crystal & system & theory & remark & result \\
\hline
reaction Ni(CH3CH(CH2)CH3)Cl* + H* → NiCl* + CH3CH(CH3)CH3* on Al-terminated NiAl(100) & - & r²SCAN+rVV10//rev-vdW-DF2 & the same calculation in rev-vdW-DF2 missed its lab check & activation barrier from the separately adsorbed reactants 1.02 eV \\
the reaction cyclo[CH2CHCHCHCHCHCHCH]* + O* → cyclo[CCHCH2CHCHCHCHCH]* + OH* on Rh(100) & - & r²SCAN+rVV10//rev-vdW-DF2 & the same calculation in rev-vdW-DF2 missed its lab check & activation barrier from the separately adsorbed reactants 1.11 eV \\
reaction Ir(MeCp)* + O* → Ir* + cyclo[C(CH3)CH(O)CHCHCH]* on Ir(100) & - & rev-vdW-DF2 & this method missed its lab check; the saddle is only one stage's, and another may be higher; DFT didn't follow the whole path & activation barrier from the separately adsorbed reactants 2.49 eV \\
reaction ZrBr* + H* → Zr* + HBr* on Al-terminated D023-ZrAl3(110) & - & optB88-vdW//rev-vdW-DF2 & the same calculation in rev-vdW-DF2 missed its lab check; a lower minimum lies just before the saddle; the top lies below the separated reactants or products & activation barrier from the separately adsorbed reactants 2.66 eV \\
surface reaction AlI$_3$(ads) + NiCl$_2$(ads) → AlClI$_3$(ads) + NiCl(ads) on Al-terminated Ni$_2$Al$_3$(10$\bar{1}$1) & - & rev-vdW-DF2 & this method missed its lab check; further bonds break past the saddle & activation barrier from the separately adsorbed reactants 1.08 eV \\
the reaction H2O* + F* → HF* + OH* on Ru(0001) precovered with 11.8 F per nm² & 1.02 nm² cell & RPBE//rev-vdW-DF2 & - & activation barrier from the separately adsorbed reactants 1.17 eV \\
the reaction NH3* + F* → NH2* + HF* on Mo/Si-terminated tetragonal MoSi2(110) & - & r²SCAN+rVV10//rev-vdW-DF2 & the same calculation in rev-vdW-DF2 missed its lab check & activation barrier from the separately adsorbed reactants 1.25 eV \\
reaction of adsorbed N$_2$H$_4$ with adsorbed Br to give adsorbed NH$_2$NH and adsorbed HBr on Mo(321) pre-covered with 6.3 Br atoms per nm² & surface cell area 1.11 nm² & RPBE//rev-vdW-DF2 & the layer rearranges into a higher form than its reference, and a lower one may exist & activation barrier from the separately adsorbed reactants 1.94 eV; reverse activation barrier from the separately adsorbed products 1.06 eV \\